Computed values

- amorphous Al2O3 with 7.2 OH per nm², reaction OH* + ethanedithiol → C2H5S2* + H2O (ethanedithiol = 1,2-ethanedithiol), 1.11 nm² cell: r²SCAN+rVV10 (remark: one patch of a glass that a learned potential made; the slab has a lower form) dTS(H–O) of the bond formed in the reaction 1.05 Å, dTS(Al–S) of the bond formed in the reaction 2.90 Å, S–H separation at the saddle point for the bond that breaks 1.90 Å, Al–O separation at the saddle point for the bond that breaks 1.88 Å, lower bound on ν_imag of the transition state 150 1/cm, zero-point energy of the transition state less that of the separated reactants 0.10 eV
- single Mo atom adsorbed on the Cu(100) surface at 1/4 ML I coverage: r²SCAN+rVV10 (remark: not checked against measurements; a lower route may have been missed; the added element's arrangement is assumed) Ea for hopping along the fast-diffusion direction 0.517 eV
- diamond (carbon), complex of Al at a substitutional site and O at a substitutional site, charge +1, atom: Al with 1 O at 1.75 Å and 3 C at 1.76 Å, part of the defect: PBEsol ΔSCF on r²SCAN geometries (remark: such values missed their lab check, which had only other elements) Al 2p binding energy minus that of aluminum substituting for carbon in charge state -1 3.10 eV
- amorphous In-Ga-Zn-O (In:Ga:Zn = 1:3:2), Ga atom (neighbours O at 1.83, 1.85 and 1.90 Å; nearest metal Ga at 3.10 Å; 1.89 Å from the defect) with the most spin in its sphere at an O vacancy (charge +1; the missing O was bonded to 3 Ga; nearest metals Ga at 1.9 Å, Ga at 1.9 Å, Ga at 2.1 Å, Ga at 3.5 Å and Ga at 3.6 Å): LAK on r²SCAN geometries (remark: not checked against measurements; a learned potential made the glass; the isotropic part lacks core polarization; this form is never the stable one in HSE06) isotropic hyperfine parameter for ⁶⁹Ga 3053 MHz, gallium-69 principal hyperfine value of least magnitude 2972 MHz, intermediate-magnitude principal value of the ⁶⁹Ga hyperfine tensor 2973 MHz, ⁶⁹Ga hyperfine principal value (largest in magnitude) 3214 MHz
- amorphous Ga2O3, Ga atom (bonded to 4 O at 1.80 to 1.85 Å) (the lower in coupling of 2 such), defect-free, quenched sample 4: r²SCAN with semicore states (remark: such values missed their lab check; a learned potential made the glass) ⁷¹Ga quadrupole coupling constant (C_Q) -7.5 MHz
- the gas-phase reaction B(NMe2)2(OH) → B(NMe2)2 + OH: a collision-limit estimate on ωB97M(2)//PBE0-D3(BJ) (remark: not checked against measurements) upper bound on log10(k∞/s⁻¹) at 200 °C -46.7, upper bound on log10(k∞/s⁻¹) at 300 °C -35.3, upper bound on log10(k∞/s⁻¹) at 400 °C -27.3
- HF/a-InGaZnO4 (coverage 6.0 nm⁻², clean starting surface), 1.16 nm² surface cell: r²SCAN+rVV10 (remark: a rebuilt layer, which a real surface needn't reach; one patch of a glass that a learned potential made) highest occupied state of the slab's upper half relative to the vacuum level -6.65 eV, E_CBM − E_vac for the slab's top half -4.38 eV
- Si–N scission by HF2⁻(aq) at SiF2-NH in cyclo-SiF2NH(SiH2NH)2 (Si3N4 cluster model), associative attack at 1 molar etchant, with 3 more water molecules included explicitly: ωB97M-V/C-PCM//B3LYP-D4 (remark: this method missed its lab check; ωB97M-V's Si-N barriers are far below those from measured etch rates) activation free energy at 25 °C (largest rise from the reactants or any earlier minimum) 62.0 kJ mol⁻¹, log10(k_Eyring/s⁻¹) per bond at 25 °C with 1 mol/L etchant 1.9
- Si0.5Ge0.5(100) (2×1) reconstruction with one F on each atom of the dimers, etch step (*Ge)2GeF2 + F2(g) → (*Ge)GeF3 + *GeF (F2 breaking the Ge-Ge back bond; once the site has reacted with 1 F2), 1.22 nm² surface cell: r²SCAN+rVV10 (remark: one random arrangement of the alloy) zero-point energy change upon adsorption prior to reaction 0.03 eV, ΔZPE of reaction (separated reactants → product) 0.05 eV
- SiH2(SiH3)–H molecule in an aqueous medium, before the bond indicated by the dash is attacked: B3LYP-D4/C-PCM r(Si–H_leaving) 1.487 Å
- dissociation of RhO(chd)* into RhO* and chd* on Rh(111), chd: 1,3-cyclohexadiene: harmonic transition-state theory on optB88-vdW//rev-vdW-DF2 (remark: the same calculation in rev-vdW-DF2 missed its lab check on barriers; DFT didn't follow the whole path) log₁₀ of the forward rate constant kf (s⁻¹) at 200 °C 3.3, log₁₀ of the forward rate constant kf (s⁻¹) at 300 °C 4.7, log₁₀ of the forward rate constant kf (s⁻¹) at 400 °C 5.8, log10 of the site-normalized backward rate constant in s⁻¹ at unit coverages, 300 °C 7.7
- single Cu adatom on Si-substituted Ru(0001) (Si in 1/4 of the top layer): RPBE (remark: not checked against measurements; the added element's arrangement is assumed) Ea for hopping along the fast-diffusion direction 0.153 eV
- reaction SiClBrI(g) + e⁻ → SiClBr⁺(g) + I(g) + 2e⁻: CCSD(T)//ωB97X-D3(BJ) (remark: not checked against measurements) Eth (thermochemical, 0 K) 10.76 eV
- e + Ir(O2CH)2 → O2CH + Ir(O2CH)+ + 2e (dissociative ionization, gas phase): ωB97M-V//ωB97X-D3(BJ) (remark: not checked against measurements) Eth (thermochemical, 0 K) 13.09 eV
- fluorinated monoclinic ZrO2(-111), with 18.0 F per nm², ligand transfer F* + Si(CH3)4 → CH3* + SiF(CH3)3, which hands CH3 to a top Zr atom (originally bonded to 5 F and 3 O), 1.33 nm² cell: r²SCAN+rVV10 (remark: other bonds change too; the product has a lower form; the starting site has a lower form; the surface is metastable, as it has a lower form) product-state length of the new C-Zr bond 2.21 Å
- Co at the coincidence-site interface joining Ru(0001) to TiN(001), 1 solute per 1.01 nm², 16:11 surface unit cell match, twist angle 4.3°, TiN strain 3.1% and -0.2%: DFT (r2SCAN) (remark: this method missed its lab check; an idealized interface, with no sites tried inside the TiN) solute-induced change in the work of separation per solute atom in the Rice-Wang model, solute on the Ru side after fracture (negative = embrittling) 0.50 eV, change in work of separation per unit area (solute on the Ru fracture surface) 0.08 J/m²
- H/Si(100)-(2×1) at one H per dimer atom, reaction MoCp2H2 → MoH(C5H5)2* + H* (opening one of the surface's Si-Si bonds; MoCp2H2 = bis(cyclopentadienyl)dihydridomolybdenum), 1.18 nm² supercell, gas pressure 10 Pa: transition-state theory on rev-vdW-DF2//r²SCAN+rVV10 (remark: this method missed its lab check on sticking probabilities; the product can fall back, so it assumes a further step that takes 1 s) log10 of the net turnover frequency in s⁻¹ at 150 °C, neglecting competing reactions -12.4, log10 of the net turnover frequency in s⁻¹ at 250 °C, neglecting competing reactions -10.5, log10 of the net turnover frequency in s⁻¹ at 350 °C, neglecting competing reactions -10.7, log10 of the net turnover frequency in s⁻¹ at 450 °C, neglecting competing reactions -11.1
- titanium(III) nitride [Fm-3m], surface step with line direction [010] on the (100) plane, 4-fold coordinated N atom (neighbors within 2.53 Å) on the stepped (201) surface with 4.2 Å wide terraces and unreconstructed single-layer steps: DFT (PBEsol) outward relaxation perpendicular to the vicinal surface relative to the bulk-terminated position 0.02 Å, mean signed deviation of bond lengths from their bulk values -0.8 %
- hydrogen-covered InN(0001), reaction GaH(g) + H* → GaH2* (insertion in a surface bond) at a surface In atom, 0.75 ML H coverage, 1.30 nm² surface cell: HSE06-D3(BJ)//r²SCAN+rVV10 (remark: not checked against measurements; its electronic state is in doubt) reaction energy ΔE, separated reactants → product -1.52 eV
- a-HfO2 slab with 6.7 surface OH per nm², reaction O-[C6H11]* + Hf(NMe2)4 → O-Hf(NMe2)3* + [C6H11]NMe2 (Hf(NMe2)4 = tetrakis(dimethylamido)hafnium) at a full inhibitor layer of 3-hexyne (bound by hexyne + H* → C6H11*; 2.5 per nm²), 1.19 nm² supercell, gas pressure 10 Pa: transition-state theory on ωB97M-V//r²SCAN+rVV10 (remark: not checked against measurements; an unconfirmed saddle; one patch of a glass that a learned potential made; with estimated vibrations) activation energy for reaction out of the adsorbed state from the Arrhenius equation at 250 °C 1.28 eV, decadic logarithm of the rate coefficient in s⁻¹ for reaction out of the adsorbed state at 250 °C -3.4, log10 kr (reverse reaction, kr in s⁻¹) at 250 °C -1.7, log10 of the reaction probability at 250 °C -15.3
- Al5W [P6322], W on Al's site, the 2d Al site: PBEsol + dilute-defect thermodynamics (remark: not checked against measurements) E_f,eff (low T, stoichiometric composition) 1.65 eV
- α-cristobalite SiO2(101) with 4.9 Si-H per nm², band of the bend of SiH bonded to three O (mixed with the motion of the slab's own bonds; 16 modes per cell), cell area 1.6 nm²: DFT (PBEsol) (remark: such values missed their lab check in r2SCAN+rVV10) intensity-weighted band center in the harmonic approximation 810 1/cm
- aqueous conversion of [Hf(CH4N2O)(OH)4(H2O)] (octahedral, singlet, ligand bound by 1 carbonyl O) to [Hf(CH4N2O)(OH)4] (trigonal bipyramidal, singlet, ligand bound by 1 carbonyl O), balanced by liquid water; ligand, in any protonation state: urea: ωB97M-V/SMD//B3LYP-D4 with no outer waters (remark: not checked against measurements) ΔG°(25 °C) 11.1 kJ mol⁻¹
- gas-phase reaction CoCp(CO)2 + H2O → Co(OH)(CO)2 + CpH: ωB97M(2)//PBE0-D3(BJ) (remark: not checked against measurements; the saddle lies below the separated products; far from the other functionals; the products need a change of spin; the barrier from the reactants' complex may be much higher) enthalpy of activation at 298 K (one step, relative to separated reactants) 208.2 kJ mol⁻¹
- exchange reaction PtCl2(CO)2(g) + Al(CH3)3(g) → Pt(CH3)Cl(CO)2(g) + Al(CH3)2Cl(g): PBE0-D3(BJ)//ωB97X-D3(BJ) (remark: not checked against measurements) enthalpy change of the reaction at 298 K -106.4 kJ mol⁻¹
- symmetric tilt grain boundary on the (105) plane about the [010] axis in MoSi2 (C11b structure): RPBE (remark: not checked against measurements) interfacial energy of the grain boundary 1.508 J/m²
- iridium(VI) fluoride [Pnma]: r²SCAN+rVV10//rev-vdW-DF2 (remark: open d shells are described poorly without a U; only collinear orders in a small cell were searched) net moment m per formula unit 0.00 μB, largest atomic magnetic moment 1.71 μB
- Mo(110) with a terrace Cl coverage of 5.4 nm⁻², etch step *MoCl3 + *Cl → MoCl4(g) (the Mo is an adatom, and takes Cl from the terrace), 1.12 nm² surface cell: rev-vdW-DF2//r²SCAN+rVV10 (remark: not checked against measurements; a structure isn't fully relaxed; its electronic state is in doubt) energy change of the surface reaction up to the adsorbed products, without desorption -0.34 eV
- hexafluorobutadiene adsorbed on hydroxylated bixbyite Y2O3(111), with 3.1 bridging OH per nm², molecular adsorbate, areal density 0.52 nm⁻²: rev-vdW-DF2//r²SCAN+rVV10 (remark: not checked against measurements; at best metastable, as a reacted form is lower in r2SCAN+rVV10) adsorption energy, defined as E(adsorbate/surface) − E(surface) − E(free adsorbate) -1.82 eV
- clean TiN(100) vs. amorphous Si3N4 (4.3 NH2/nm², 4.3 NH/nm²), initial uptake of bis(ethylcyclopentadienyl)ruthenium after the inhibitor butanal (100 Pa; a full layer wherever it stays), under 10 Pa of precursor: transition-state theory on optB88-vdW//r²SCAN+rVV10 (no better than guessing on published processes) (remark: r2SCAN+rVV10 missed its lab check on sticking probabilities; first steps on ideal surfaces, not a film's selectivity; one patch of a glass that a learned potential made; the slab has a lower form; this approach missed its lab check on selectivity; uptake on Si3N4 is rough; uptake on TiN(100) is rough) base-10 logarithm of the TiN(100)-to-Si3N4 uptake rate ratio at 150 °C -10.7, base-10 logarithm of the TiN(100)-to-Si3N4 uptake rate ratio at 250 °C -8.5, base-10 logarithm of the TiN(100)-to-Si3N4 uptake rate ratio at 350 °C -7.1
- gas-phase dissociative ionization e⁻ + GeCl2(OEt) → GeCl(OEt)⁺ + Cl + 2 e⁻: r²SCAN-D4//ωB97X-D3(BJ) (remark: not checked against measurements) Eth (thermochemical, 0 K) 11.36 eV
- gas-phase dissociative ionization e⁻ + ZrCl3(OPh) → ZrCl2(OPh)⁺ + Cl + 2 e⁻: B2GP-PLYP-D3(BJ)//ωB97X-D3(BJ) (remark: not checked against measurements) Eth (thermochemical, 0 K) 12.11 eV